formula	symmetry	system	experimental value	method	remark	result
Zn$_{4}$S$_{3}$Se	Amm2, no. 38	-	-	DFT-r2SCAN	-	unit-cell parameter a 3.860 Å; b lattice parameter 7.721 Å; c-axis length 10.92 Å
Hf$_{3}$S$_{4}$Se$_{2}$	-	substitutional Br impurity at the S site (BrS) (site 3 of 4) in a sheet, 1 out of 12	-	HSE03	doubtful	net spin magnetic moment per cell 1 μ_B
Na$_{2}$Se (sodium selenide)	I4/mmm, no. 139	-	-	SevenNet-l3i5+D3(BJ) (machine-learned potential)	-	Hill-averaged shear modulus G$_{H}$ 15.87 GPa; polycrystalline Young's modulus (Hill) 40.35 GPa; elastic stiffness c11 49.33 GPa; elastic stiffness c12 19.42 GPa; elastic stiffness c44 16.50 GPa
Cs$_{3}$OCl(010) surface	Pnma, no. 62	9.0 Å slab	-	DFT-PBE	-	ionization potential 2.3 eV
Al$_{4}$As$_{3}$P	P$\bar{4}$3m, no. 215	substitutional Zn impurity at the Al site (ZnAl), 1 out of 16	-	DFT-r2SCAN	doubtful: it includes the strain energy of another functional's geometry	substitutional energy 1.5 eV
SnGe$_{2}$SiO$_{8}$	Pmmm, no. 47	-	-	DFT-HSE06	-	calculated bandgap 3.2 eV
Sn$_{2}$S$_{2}$SeTe	P1, no. 1	substitutional As impurity at the S site (AsS) (site 4 of 4), 1 out of 8	-	MACE-MPA-0 (machine-learned potential)	doubtful: it includes the strain energy of another functional's geometry	substitutional energy 1.3 eV
GeS (germanium monosulfide)	R3m, no. 160	-	GeS (amorphous): density 3.31 g/cm³	DFT-PBEsol	-	unit-cell parameter a 3.759 Å; c-axis length 9.398 Å; D$_{calc}$ 4.535 g cm⁻³; nearest-neighbor distance averaged over all atoms 2.566 Å; separation of the closest pair of atoms 2.566 Å
Ge (germanium)	-	(111) facet, H-terminated 13.3 Å slab	-	HSE03	-	calculated lowest direct bandgap 0.746 eV
Ti$_{7}$NbN$_{8}$	C2/m, no. 12	neutral vacancy on the N sublattice (VN) (site 4 of 4), 32-atom supercell	-	optB88-vdW	-	DOS within ~0.4 eV of E$_{F}$ 0.427 states/eV per atom
LuH$_{3}$O$_{3}$	P6$_{3}$, no. 173	substitutional Ca impurity at the Lu site (CaLu), 1 out of 4	-	DFT-PBEsol	-	unit-cell parameter a 6.171 Å; c-axis length 3.437 Å; mean dopant–neighbour distance over the 15 closest atoms 2.540 Å; relative variation of the volume per atom 1.187 %
Nb (niobium metal)	-	(111) facet, 5.7 Å slab	work function 4.36 eV (bcc, single crystal, (111) face)	rev-vdW-DF2	-	electron work function 3.9 eV
Mg$_{3}$ZnSeS$_{3}$	Amm2, no. 38	-	-	WC	doubtful: it includes the strain energy of another functional's geometry	mixing enthalpy with respect to Cmmm Mg$_{3}$ZnS$_{4}$ and Cmmm Mg$_{3}$ZnSe$_{4}$ 15.59 meV/atom
In$_{4}$AlGa$_{3}$O$_{12}$	R3, no. 146	-	-	DFT-r2SCAN	-	hole effective mass m$_{h}$* harmonically averaged over directions 3.103 m0
IrCo2Pt	I-4m2	(100) surface, 5.5 Å film	-	DFT-PBE	-	electron work function 4.7 eV
tetrataenite (NiFe)	-	(110) facet, 7.1 Å slab	-	DFT-PBE	-	magnetization M 1.7 μB per atom
CuNiTe2	-	(10-10) film, about 7 Å thick, with S for the outermost Te	-	DFT-PBEsol	-	DOS within ~0.2 eV of E$_{F}$ 0.745 states/eV per atom
SnO2	P3221	-	SnO2 (phase not stated): band gap 3.5 eV (before swift heavy ion irradiation)	HSEsol	-	calculated bandgap 3.3 eV
CdI2-type magnesium bromide	P$\bar{3}$m1, no. 164	2D sheet, 2-layer stack	bulk MgBr2 (P-3m1): band gap 8.2 eV	DFT-HSE06	-	calculated bandgap 5.9 eV
In$_{3}$AlO$_{6}$	R3, no. 146	-	-	DFT-PBEsol	-	Hill-averaged shear modulus G$_{H}$ 76.82 GPa; polycrystalline Young's modulus (Hill) 201.5 GPa; elastic stiffness c11 319.2 GPa; elastic stiffness c12 155.5 GPa; elastic stiffness c13 110.6 GPa; elastic stiffness c33 240.1 GPa
Zn6WTeN8	Pm	-	-	HSE06@PBE	-	calculated bandgap 2.5 eV
1T-tin(IV) sulfide	-	2D sheet, 3-layer stack	-	PBE+D3(BJ)	-	nearest-neighbor distance averaged over all atoms 2.580 Å; vertical height h between the lowest and highest atoms 14.62 Å; mean layer spacing 5.828 Å
Pb6S5Se	C2/m	-	-	DFT-PBEsol	-	bulk modulus B$_{0}$ 59 GPa
MgCd$_{2}$Zn$_{3}$O$_{6}$	P3m1, no. 156	neutral Mg self-interstitial (Mg$_\text{i}$), 36-atom simulation cell, with respect to the elemental phases	-	PBE+D4	doubtful: it includes the strain energy of another functional's geometry	formation energy E$_{f}$ -1.0 eV